Computed values

When In2N (I41/amd) (on the lattice of Sc2N) is calculated with r2SCAN (remark: without LO-TO splitting), the top optical phonon is 468 cm⁻¹. When Si₅C₃Ge₂ (I4̄m2) (+1.6% equibiaxial strain in (001), other strain components zero) is calculated with PBEsol, the mean distance to the nearest neighbour is 2.068 Å, the shortest distance from C to its first shell of neighbours is 1.964 Å and the longest distance from C to its first shell of neighbours is 1.976 Å. When Mg₂BeHgTe₄ (P4̄2m) is calculated with PBEsol, the longitudinal speed of sound in a polycrystal is 3.490 km/s, the transverse speed of sound in a polycrystal is 1.754 km/s and the elastic Debye temperature is 187.6 K. We ran TASK on MgCdZn₂Se₄ (Pmm2) and found that its hole mass (harmonic mean over directions) is 0.501 m_e. We ran PBEsol on Y₃ZrSn₂ (P4̄m2) and found that its density of states within about 0.2 eV of the Fermi level is 0.822 states/eV per atom. When HfAuIn (F-43m) is calculated with MS0, the volume is 21.6 Å³ per atom. When SrYNO (P4/mmm) is calculated with SevenNet-0 (machine-learned potential), the bulk modulus is 109 GPa. We ran PBEsol on MgAg₂SbS₄ (I4̄2m) (lattice parameters set to MgCu₂SbS₄ values) and found that its calculated band gap is 0.00 eV. When beta-HfMo2O8 (C2/c) (-3% uniaxial strain along [100]) is calculated with HSE06, the longest distance from Mo to its first shell of neighbours is 2.003 Å and the mean transverse strain is 1.722 %. When Si₃Ge₂Sn (I4̄m2) is calculated with PET-OMat-S (machine-learned potential), the volume is 23.7 Å³ per atom. We ran PBEsol on HSE06 bands + SOC on WSSe (P-3m1) (-1.6% biaxial strain in the (0001) plane) and found that its electron mobility at 300 K (mean over directions) is 254.2 cm²/(V s), its electron mobility at 300 K (in the strained plane, on average) is 248.0 cm²/(V s), its electron mobility at 300 K (normal to the strained plane) is 266.4 cm²/(V s), its hole mobility at 300 K (mean over directions) is 232.2 cm²/(V s) and its hole mobility at 300 K (in the strained plane, on average) is 272.3 cm²/(V s). When BaMg₄Ga₂Al (P4/mmm) is calculated with HSE06, the density of states within about 0.2 eV of the Fermi level is 0.424 states/eV per atom.